Computed values

- IrBiS (P213): PBEsol effective mass of electrons 0.37 m_e
- In2TaNbO8 (P2): PBEsol effective mass of electrons 1.16 m_e
- CsInSe2 (C2/c): SOGGA effective mass of electrons 0.26 m_e
- Mg2Cu4SiGeS6Se2 (Cm), at 20 GPa: HSE06 effective mass of electrons 0.42 m_e
- Li7TaO6 (R3), under biaxial strain of -0.5% in the (10-10) plane: r2SCAN (remark: doubtful) effective mass of electrons 2.65 m_e
- SnAsS3 (C2/m): LDA (VWN) effective mass of electrons 0.23 m_e
- RbCaCl3 (P4/mbm), using the RbSrCl3 cell parameters: vdW-DF-cx effective mass of electrons 0.44 m_e
- K2LiAg3V2O8 (P-4), under biaxial strain of +1% in the (001) plane: r2SCAN effective mass of electrons 1.00 m_e
- MgMnSe2 (P-4m2): LDA effective mass of electrons 1.93 m_e
- C7H8N4Te (P21): rVV10 (remark: doubtful: the cell isn't fully relaxed) effective mass of electrons 4.47 m_e
- YClAt2 (R3m), using the LaClAt2 cell parameters: HSE06+D3 (remark: doubtful) effective mass of electrons 0.72 m_e
- Al4GaAs5 (I-4): PBEsol (remark: doubtful) effective mass of electrons 0.32 m_e
- Y2S2Te (I4/mmm): WC effective mass of electrons 0.23 m_e
- Ne (Im-3m), under biaxial strain of +3% in the (001) plane: r2SCAN+D3(BJ) effective mass of electrons 0.76 m_e; vs expt.: unstrained Ne (solid, Fm-3m): electron mass = 0.5 m_e (from Wannier series of CH3I impurity, impurity exciton spectra)
- Ba2Sr2Se3Te (I4/mmm): GLLB-SC effective mass of electrons 0.41 m_e
- PbZn3S2Se2 (Cmm2): r2SCAN effective mass of electrons 0.30 m_e
- Nb9AsO25 (P4/n), ε_[110] = -1.5%, uniaxial: r2SCAN effective mass of electrons 1.02 m_e
- Pb2MgZnS4 (Pm): HSE06 effective mass of electrons 0.60 m_e
- Cs4AuH3 (Fmmm), Fmm2 configuration: PBEsol effective mass of electrons 0.35 m_e
- Rb2PdH6 (Fm-3m), under biaxial strain of +1% in the (001) plane: MGGAC (remark: doubtful) effective mass of electrons 0.72 m_e
- FrCrSe2 (R-3m): r2SCAN effective mass of electrons 0.37 m_e
- Ca2TeF2 (P-3m1), under biaxial strain of -1.5% in the (11-20) plane: vdW-DF2 effective mass of electrons 0.49 m_e
- MgAlInHfO6 (R3): HSE06 effective mass of electrons 0.40 m_e
- Mg4ZnSeTe4 (Cm), +2.25% biaxial strain in the (001) plane: LDA effective mass of electrons 0.15 m_e
- NaBiPb2O6 (P4mm): BLYP effective mass of electrons 0.29 m_e
- CaPtO3 (P63mc): r2SCAN (remark: doubtful) effective mass of electrons 3.21 m_e
- TaNb2VO10 (Cm), at 4 GPa: r2SCAN (remark: doubtful) effective mass of electrons 0.68 m_e
- CsK2InBr4 (I4/mmm), at 4 GPa: PBEsol effective mass of electrons 0.36 m_e
- C7H5Br2NO2 (P-1), ε_[001] = -2%, uniaxial: optB88-vdW (remark: doubtful) effective mass of electrons 6.24 m_e
- LaLiCdAs2 (P3m1), under biaxial strain of +1.5% in the (0001) plane, other dimensions fixed: PBEsol (remark: doubtful) effective mass of electrons 0.18 m_e
- Be8CoIrAl2 (P-4m2), ε_[100] = +0.5%, uniaxial: r2SCAN (remark: doubtful) effective mass of electrons 0.37 m_e
- Rb2LiScH6 (Fm-3m): PBEsol effective mass of electrons 0.86 m_e